Calculations on neutral antisite Ga on the Au sublattice (site 4 of 4) in MgAu$_{8}$Ga$_{2}$ (No. 2) (calculated in a cell of 33 atoms) with N12 yield an electronic DOS in a window of about ±0.4 eV centered on the Fermi energy of 0.277 states/eV per atom.
Calculations on a sheet of TaSe2H (R3m) (3 layers) with LDA yield a cleaving energy of 0.19 J/m².
Calculations on Nb incorporated on the Mn sublattice in MnCl$_{2}$Br$_{2}$ (No. 2) (site fraction 1/6) with PBEsol+DMFT yield a long-time d-shell moment in the paramagnet (maximum over sites) of 4.165 Bohr magnetons and a largest equal-time local magnetic moment of any d shell of 4.259 Bohr magnetons.
Calculations on Y$_{4}$NbN$_{5}$ (No. 79) with PBEsol yield a cell volume per atom of 13.3 Å3/atom.
Calculations on V2CuNi5 (Cmmm) with PBEsol (remark: doubtful: it relaxed to a cell whose proportions differ from the given one's by over 8%) yield a ΔH$_{f}$ of -0.20 eV atom⁻¹.
Calculations on the (100) face of In$_{3}$GaAl$_{2}$N$_{6}$ (No. 5) (t$_{film}$ = 5.0 Å) with PET-OMat-S+D3(BJ) (machine-learned potential) yield a surface formation energy of 2.06 J/m².
Calculations on Ca substituting for Nd in NdNi2P2 (I4/mmm) (1 in 5) with BEEF-vdW (remark: doubtful: it includes the strain energy of another functional's geometry) yield a substitution energy of 0.01 eV.
With r2SCAN+SOC, we obtain for a neutral Cu-on-Pd antisite (site 3 of 3) in CaPd6Cu6 (C2/m) (26-atom cell, from the pure elements) (remark: doubtful: it includes the strain energy of another functional's geometry) a formation energy of 0.48 eV.
With SevenNet-l3i5 (machine-learned potential), we obtain for Ba$_{6}$NiCu (No. 163) a bulk modulus of 27 GPa.
With WC, we obtain for Pd$_{8}$Au (No. 139) an electronic DOS in a window of about ±0.2 eV centered on the Fermi energy of 2.032 states/eV per atom.
Calculations on a neutral Al vacancy (site 2 of 4) in Ga$_{3}$Al$_{4}$As$_{2}$Sb$_{5}$ (No. 1) (28-atom supercell, referenced to the pure elements) with PBEsol yield a formation energy of 2.14 eV.
With PBEsol, we obtain for the (110) surface of ScRuIn (I4mm) (7.1 Å film) a work function of 4.22 eV.
With r2SCAN, we obtain for the (10-10) surface of Ti6In2O (P-3m1) (15.2 Å film) a work function of 4.19 eV.
Calculations on Cd$_{4}$FeOTe$_{4}$ (No. 82) with PBEsol+DMFT yield a long-time d-shell moment in the paramagnet (maximum over sites) of 3.145 Bohr magnetons and a largest equal-time local magnetic moment of any d shell of 3.216 Bohr magnetons.
Calculations on a (001) surface slab of Ta$_{10}$Nb (≈7-Å-thick layer, film plane {510} in the underlying cubic frame) with LDA yield a work function of 4.08 eV.
With HISS, we obtain for the (100) face of In$_{2}$Ga$_{3}$P$_{4}$As (No. 44) (t$_{film}$ = 6.0 Å) a calculated band gap of 1.06 eV.